Computed values

1. Mg3CuGa2Al3 in P-62m: GGA-PBEsol theoretical band gap 0.00 eV